Compound, Symmetry, System, Functional, Remark, Result, measured
Co4Pd, Cmcm, -, DFT-PBE, -, unit-cell parameter a 13.13 Å; unit-cell parameter b 4.410 Å; c-axis length 4.113 Å; density 9.544 g/cc; mean nearest-neighbour distance 2.452 Å; distance from cobalt to the closest atom in its first coordination shell 2.421 Å, -
Ca2CrNiO6, P4/mmm, -, BLYP, -, net magnetic moment μ 0.08 μ_B/atom, -
SbAgSn2Al2, P-6m2, on the lattice of SbAgSn2In2, DFT-PBE, -, mean nearest-neighbour distance 3.046 Å; average nearest-neighbor distance at the 11-coordinate Al site 3.301 Å, -
Ruddlesden-Popper strontium orthotitanate, I4/mmm, -, DFT-PBE, -, lowest Γ-point phonon frequency excluding acoustic modes (imaginary reported as negative) 86.24 cm⁻¹, -
BaAl2ZrO6, P4/mmm, -, rigid-ion Morse (force field), without LO-TO splitting, top zone-centre optical mode 883 cm⁻¹, -
SnCdBi4Te8, -, sheet, DFT-r2SCAN, -, electron effective mass m* 0.12 m_0, -
HfZrTiN3, C2/m, -0.5% biaxial strain in the (001) plane, DFT-PBEsol, -, volume 10.8 Å^3/atom, -
ordered SnSi1.5Ge0.5C2, P3m1, -1.5% biaxial strain in the (0001) plane, LAK, -, N(E) within ~0.2 eV of EF 0.141 states/eV per atom, -
ZrS2, -, "sheet, +4.8% uniaxial strain in its plane, at right angles to a shortest lattice vector, other dimensions held", GFN1-xTB (tight binding), without LO-TO splitting, top zone-centre optical mode 267 cm⁻¹, -
TaSiCSn, Pmm2, -1% uniaxial strain along [001], PET-MAD-S 1.6 (machine-learned potential), -, volume 16.8 Å^3/atom, -
rutile magnesium fluoride, -, -0.8% uniaxial strain along [110], PET-OMAD-S (machine-learned potential), -, E_strained − E_unstrained 0.409 meV/atom; uniaxial stress (tension positive) -1.517 GPa, -
orthorhombic vanadium pentoxide, Pmmn, -, r²SCAN+D3(BJ)-ATM, -, static dielectric constant ε0 17.3, static permittivity = 13.84
GeSiN2O, Cc, -, SCAN, -, theoretical minimum vertical band gap 4.458 eV, -
SnCdS2, P4/mmm, +3% uniaxial strain along [100], DFT-r2SCAN, -, N(E) within ~0.2 eV of EF 0.157 states/eV per atom; ⟨vF⟩ 6.802 10⁵ m/s; E_strained − E_unstrained 3.800 meV/atom; uniaxial stress (tension positive) 1.999 GPa, -
BC2N, P2221, +1% uniaxial strain along [001], GW (G0W0 from PBE), -, theoretical minimum vertical band gap 3.668 eV, -
BaNaAgSnSe4, C2, at 4 GPa, DFT-PBE, -, lowest Γ-point phonon frequency excluding acoustic modes (imaginary reported as negative) 27.93 cm⁻¹, -
ordered ZnTe0.25Se0.75, P-43m, -, HSE06@PBE, -, theoretical minimum vertical band gap 1.954 eV, -
NiPtAgAl, F-43m, -, AM05, -, volume 13.9 Å^3/atom, -
ordered Ga2Se1.5Te1.5, Cm, -, PBE+D3(BJ), -, volume 24.5 Å^3/atom, -
Bi2O3 (bismuth oxide), R-3c, on the lattice of Tl2O3, SevenNet-0 (machine-learned potential), without LO-TO splitting, top zone-centre optical mode 572 cm⁻¹, -
Ga2S2Se, P-3m1, -, RPBE+D3, -, N(E) within ~0.2 eV of EF 0.415 states/eV per atom, -
rutile SnO2, P42/mnm, +2% uniaxial strain along [001], HSE06@PBE, -, theoretical bandgap 2.58 eV, unstrained SnO2 (P42/mnm): band gap = 3.6 eV (bulk)
Pb2ZrSnO6, I4mm, -, HSE03, -, theoretical bandgap 3.50 eV, -
CaRuO2S, P4/mmm, on the lattice of SrRuO2S, DFT-PBEsol, doubtful, maximum spin magnetic moment on a single atom 0.337 μ_B, -